Computed values

Fe substituting for Pt in TiNb2Pt (space group P42/mmc) (1 in 8) was studied in SOGGA, where its density of states within about 0.4 eV of the Fermi level equals 0.843 states/eV per atom.
tetragonal Mg₂RuPt₉ (space group P4/mmm, No. 123) was studied in OFR2, where its density of states within about 0.4 eV of the Fermi level equals 0.968 states/eV per atom.
Nickel-site bismuth in tetragonal nickel aluminum oxide (NiAl₂O₄) (space group I4₁/amd, No. 141) (1 out of 4) was studied in r2SCAN meta-GGA, where its density of states within about 0.4 eV of the Fermi level equals 0.168 states/eV per atom, its spin polarisation near the Fermi level equals -100 %, its net spin moment of the cell equals 5 μB and its largest spin moment on one atom equals 1.504 μB.
Within DFT (PBEsol), hafnium-site tungsten in monoclinic HfTi₅N₅ (space group C2/m, No. 12) (1 out of 4) is found to have a density of states within about 0.4 eV of the Fermi level of 0.472 states/eV per atom.
Gold-site platinum in orthorhombic AuCu₅Zn₂ (space group Pbam, No. 55) (1 out of 4) was studied in mBEEF, where its density of states within about 0.4 eV of the Fermi level equals 0.277 states/eV per atom.
Within r2SCAN meta-GGA, a neutral In vacancy (5-fold site) in CaPd2In7 (space group I4/mmm) (30-atom cell) is found to have a density of states within about 0.4 eV of the Fermi level of 0.390 states/eV per atom.
tetragonal Pt₂PdZn₄ (space group I4/mmm, No. 139) was studied in HSE06 hybrid DFT, where its density of states within about 0.4 eV of the Fermi level equals 0.209 states/eV per atom.
Ta3VN3 (space group Fmm2) was studied in DFT (PBEsol), where its density of states within about 0.4 eV of the Fermi level equals 0.495 states/eV per atom and its energy of mixing from V4N3 and Ta4N3 in the I4/mmm structure equals 17.35 meV/atom.
Within r2SCAN meta-GGA, iron-site manganese in orthorhombic RuFeP₂ (space group Pmc2₁, No. 26) (1 out of 8) is found to have a density of states within about 0.4 eV of the Fermi level of 0.347 states/eV per atom, a spin polarisation near the Fermi level of -19.07 %, a net spin moment of the cell of 2.055 μB and a largest spin moment on one atom of 0.710 μB.
A neutral vacancy on the oxygen sublattice in orthorhombic Zr₃GaO (space group Cmcm, No. 63) (simulation box of 30 atoms) was studied in HISS, where its density of states within about 0.4 eV of the Fermi level equals 0.436 states/eV per atom.
A neutral vacancy on the nitrogen sublattice (site 1 of 4) in monoclinic Hf₄CN₃ (space group C2/m, No. 12) (simulation box of 48 atoms) was studied in r2SCAN meta-GGA, where its density of states within about 0.4 eV of the Fermi level equals 0.266 states/eV per atom.
Within optB88-vdW, tetragonal RhNi₃Al₄ (space group P4/mmm, No. 123) is found to have a density of states within about 0.4 eV of the Fermi level of 0.459 states/eV per atom.